HSE06 + one-dimensional multiphonon theory run on wurtzite GaN [P63mc, #186], vacancy–P complex (VN–PN), spin state with total moment 1 μB for defect charge +2 and 0 μB for defect charge +1 (remark: one charge is never the lowest (negative U); other routes probably dominate; such values missed their lab check badly, and real capture can be far faster) finished: electron capture cross section by direct multiphonon emission at 300 K for the defect in charge state +2 = 6.3e-24 cm², electron capture cross section by direct multiphonon emission at 450 K for the defect in charge state +2 = 4e-22 cm², direct multiphonon electron capture coefficient at 300 K for the defect in charge state +2 = 1.6e-16 cm³/s, Ea of the electron capture cross section around 300 K, defect initially in charge state +2 = 0.24 eV
r²SCAN+rVV10 run on Si(100)-(2×1), with one H on each dimer atom, band of the symmetric B-Cl stretch of Cl bonded to B (mixed with the Si-B stretch of B bonded to two Cl and Si; motion of the slab's own bonds; the lower in wavenumber of 2 such; one mode per cell) at the reacting site after the step Si-H* + BCl3 → Si-BCl2* + HCl, 1.2 nm² cell (remark: the product may have lower forms) finished: average length of the stretching bonds = 1.750 angstrom, Cartesian interatomic force constant along the bond = 17.1 eV/Å²
PBEsol on r²SCAN+rVV10 geometries run on wurtzite-phase AlN(0001) layer between two platinum (111) contacts held at the same potential, 8 cation planes thick, fcc Pt strained to fit the film, abrupt single-domain model, with 1/3 N added for each outermost cation at its top interface, polarized toward the top interface (remark: not checked against measurements; an electrode reconstructed; an electrode reconstructed in the reference capacitor) finished: n-type Schottky barrier shift at the top interface with respect to the stoichiometric case = -0.39 eV
HSE06 on r²SCAN geometries run on amorphous oxide of In and Ga in the atomic ratio 1:2, In atom (bonded to 4 O; to 5 O without the defect; 2.86 Å from the defect) at an O vacancy holding two H (charge 0; as two H on metals; the missing O was bonded to 2 In and 1 Ga; nearest metals Ga at 1.9 Å, Ga at 2.7 Å, In at 2.9 Å, Ga at 3.2 Å and In at 3.3 Å) (remark: such values missed their lab check, which had only other elements; a learned potential made the glass) finished: ¹¹⁵In nuclear quadrupole coupling constant (C_Q) = -190 MHz
harmonic transition-state theory on r²SCAN+rVV10//rev-vdW-DF2 run on reaction Zr(N(CH3)2)* → Zr* + N(CH3)2* on Al-terminated D023-ZrAl3(110) (remark: the same calculation in rev-vdW-DF2 missed its lab check on barriers; the barrier may be too low, as DFT didn't follow the whole path; an earlier saddle may be higher) finished: 200 °C forward rate constant, log10(k/s⁻¹) = 0.9, 300 °C forward rate constant, log10(k/s⁻¹) = 2.8, 400 °C forward rate constant, log10(k/s⁻¹) = 4.2, log10 of the reverse rate coefficient in s⁻¹ per surface site at 300 °C, for unit coverages of the reacting species = 3.8
rev-vdW-DF2 run on isolated Pt adatom on the bare TaC(100) surface (remark: the same calculation in r2SCAN+rVV10 missed its lab check on metal adatoms) finished: adsorption energy relative to the free atom (negative = bound) = -5.067 eV
r²SCAN on r²SCAN+rVV10 geometries run on bare (10-10) face of AlN, reacted SiHCl3 (split into Cl2HSi (on Al and N) and Cl (on Al)), coverage 1.08 × 10¹⁴ cm⁻² (remark: other products may be lower) finished: adsorbate-induced vacuum level shift relative to the adsorbate-free surface = 0.37 eV
harmonic transition-state theory on rev-vdW-DF2 run on reaction Ti(CH3)CpCl2* → TiCpCl2* + CH3* on Al-terminated Al3Ti(110) (remark: this method missed its lab check on barriers) finished: 200 °C forward rate constant, log10(k/s⁻¹) = 6.9, 300 °C forward rate constant, log10(k/s⁻¹) = 8.2, log10 of the reverse rate coefficient in s⁻¹ per surface site at 300 °C, for unit coverages of the reacting species = 1.6
r²SCAN molecular dynamics run on bare CoSi2(111), ending in a Si-Co-Si trilayer, recoil ejection of Si from the surface, kick along the outward normal to the Si atom, which has 3 Si-Si and 3 Si-Co bonds to the surface and is outermost, 1.10 nm² cell at 0 K (remark: not checked against measurements) finished: energy threshold for recoil-induced ejection (E_thr) = 6.80 eV, recoil threshold in units of the frozen-atom removal energy = 1.10
r2SCAN run on amorphous In-Ga oxide (In:Ga = 3:1), In atom (bonded to 5 O; 3.95 Å from the defect) at an O vacancy (charge +2; the missing O was bonded to 3 In; nearest metals In at 2.2 Å, In at 2.3 Å, In at 2.4 Å, Ga at 3.6 Å and Ga at 3.8 Å) (remark: such values missed their lab check, which had only other elements; a learned potential made the glass; includes a lasting rearrangement of the glass) finished: ¹¹⁵In nuclear quadrupole coupling constant (C_Q) = -267 MHz, quadrupole asymmetry parameter η = 0.77
HSE06 run on Ge-I, Sb–vacancy pair (E center) (VGe–SbGe), at the measured lattice, charge -2, spin 1/2, about Cs symmetry, nucleus: Ge with 3 Ge at 2.48 to 2.53 Å, with the most spin, mean of 2 alike (remark: probably depends on the cell's size; the isotropic part lacks core polarization) finished: smallest-magnitude principal value of the ⁷³Ge hyperfine tensor = -146 MHz, ⁷³Ge principal hyperfine coupling constant of intermediate magnitude = -147 MHz, ⁷³Ge principal hyperfine coupling constant (largest in magnitude) = -166 MHz
r2SCAN run on alpha-quartz SiO2 [P3221, #154], H–P complex (H_i–P_Si), spin state with total moment 0 μB for defect charge 0 and 1 μB for defect charge -1 (remark: one charge is never the lowest (negative U); such values missed their lab check) finished: E(q = 0, Req of q = -1) − E(q = 0, Req of q = 0) = 2.28 eV
ωB97M-V//ωB97X-D3(BJ) run on gas-phase reaction EtCpRh(CO)2 + PH3 → Rh(PH2)(CO)2 + EtCpH, EtCpH: 1-ethylcyclopentadiene (remark: this method missed its lab check on transition metals' reaction enthalpies) finished: H(products) − H(reactants) at 298 K = 145.6 kJ mol⁻¹, Gibbs free energy of the products relative to the reactants at 100 °C and 1 bar = 129.1 kJ mol⁻¹, Gibbs free energy of the products relative to the reactants at 200 °C and 1 bar = 124.3 kJ mol⁻¹, Gibbs free energy of the products relative to the reactants at 300 °C and 1 bar = 119.5 kJ mol⁻¹, Gibbs free energy of the products relative to the reactants at 400 °C and 1 bar = 114.7 kJ mol⁻¹
r2SCAN run on amorphous 5:1:3 indium-gallium-zinc oxide, hydroxyl's H at interstitial H (charge +1) (remark: such values missed their lab check, which had only other elements; a learned potential made the glass; some sites aren't minima in HSE06; some sites include a lasting rearrangement of the glass) finished: mean magnitude of the ²H quadrupolar coupling constant C_Q over 25 sites = 0.220 MHz, ²H nuclear quadrupole coupling constant C_Q (absolute value, minimum over 25 sites) = 0.112 MHz, max. absolute ²H QCC (C_Q, 25 sites) = 0.301 MHz, 1σ dispersion in the magnitude of C_Q (e²qQ/h) for ²H over 25 sites = 0.047 MHz, mean magnitude of the ²H quadrupolar coupling constant C_Q over the 8 sites whose O is bonded to 2 In and 1 Zn = 0.241 MHz, average of abs(C_Q) for hydrogen-2 over the 7 sites where the O it is bound to is bonded to 3 In = 0.204 MHz
DD-r²SCAN + one-dimensional multiphonon theory with HSE06 coupling run on c-In2O3, vacancy–Ti complex (VIn–TiIn), at In sites with 6 O neighbors (average 2.18 Å) and 6 O neighbors (average 2.19 Å), spin moment 1 μB in the -1 charge state and 0 μB in the -2 charge state, with the -1 charge state in a metastable structure (remark: one charge is never the lowest (negative U); the host also self-traps holes; from an extrapolated curve; such values missed their lab check badly, and real capture can be far faster) finished: hole capture cross-section σp at 300 K via direct multiphonon emission, defect charge q = -2 before capture = 7e-16 cm²
PBE0-D3(BJ)/SMD//B3LYP-D4 run on the aqueous cleavage of the Ga-N bond of GaF2(H2O)-NHGa(OH)2(H2O) (a cluster model of GaN) by H3PO4, 3 further explicit waters, etchant at 1 mol/L, a path on which the metal first binds the new group (remark: this method missed its lab check; the metal has fewer neighbors than in many solids, so may react far more easily than its film; the metal may hold too few waters; ωB97M-V's barriers on metals are below measured ones; forms with a further bridge, which can be much lower, were left out) finished: overall free-energy barrier ΔG‡ (25 °C, largest climb from the reactants or any earlier minimum) = 62.1 kJ mol⁻¹, log10 of the Eyring rate constant per bond (s⁻¹) at 25 °C and 1 M etchant = 1.9